Ag3IrAu2 [P4/mmm] by BEEF-vdW -> DOS within ~0.2 eV of EF 0.708 states/eV per atom
C49 Si2Zr, uniaxially strained by +1.5% along [100] by hybrid DFT (HSE06) -> DOS within ~0.2 eV of EF 0.243 states/eV per atom, energy relative to the unstrained structure 2.579 meV per atom, σ_uniaxial (tensile > 0) 3.010 GPa
AsAu2CuTe4 [I-42m] by DFT (PBEsol) -> DOS within ~0.2 eV of EF 0.471 states/eV per atom, Hill shear modulus 13.09 GPa, Hill-averaged Young's modulus 36.62 GPa, elastic stiffness constant C11 72.60 GPa, elastic stiffness constant C12 53.39 GPa, elastic stiffness constant C13 55.64 GPa
Ca2RuZn3 [R-3m] by DFT (r2SCAN) -> DOS within ~0.2 eV of EF 0.468 states/eV per atom, direction-averaged ωp 3.199 eV, free-carrier plasma energy in the ab plane 2.991 eV, ωp ∥ c 3.578 eV, (ρλ)_avg over directions 21.56 10⁻¹⁶ Ω m², in-plane ρλ product 24.52 10⁻¹⁶ Ω m²
Ge2PbSnTe6 [P312], ε_biax = +1% in the (0001) plane by HSE12s+SOC -> DOS within ~0.2 eV of EF 0.219 states/eV per atom
Hf2S4Te2Zr [P3m1], at 1 GPa by DFT (r2SCAN) -> DOS within ~0.2 eV of EF 0.189 states/eV per atom
Ag3Bi [Pmmn] by r2SCAN-L -> DOS within ~0.2 eV of EF 0.346 states/eV per atom
MoNi2 [C2/c] by r2SCAN+rVV10 -> DOS within ~0.2 eV of EF 0.754 states/eV per atom
BaP2Pd2 [P4/mmm] by HSE03+SOC -> DOS within ~0.2 eV of EF 0.172 states/eV per atom
CdMg2PtSr [I4mm] by WC -> DOS within ~0.2 eV of EF 0.507 states/eV per atom
B2FeIrSr [I-4m2] by hybrid DFT (HSE06) -> DOS within ~0.2 eV of EF 0.421 states/eV per atom, spin polarization around the Fermi energy -9.81 %, largest on-site spin moment 2.437 μ_B
CSiTiV [Pmm2] by DFT (PBEsol) -> DOS within ~0.2 eV of EF 0.628 states/eV per atom
As2BaHf [P63/mmc] by r2SCAN+SOC -> DOS within ~0.2 eV of EF 0.142 states/eV per atom
Sc2RuZn2 [I4/mmm] by r2SCAN+D3(BJ) (remark: doubtful) -> DOS within ~0.2 eV of EF 0.279 states/eV per atom
Ni7Al [I4/mmm] by hybrid DFT (HSE06) -> DOS within ~0.2 eV of EF 0.263 states/eV per atom, spin polarization around the Fermi energy -4.70 %, largest on-site spin moment 1.004 μ_B
CuGeSn [F-43m] by hybrid DFT (HSE06) (remark: doubtful) -> DOS within ~0.2 eV of EF 0.463 states/eV per atom, mean Fermi speed 10.78 10⁵ m/s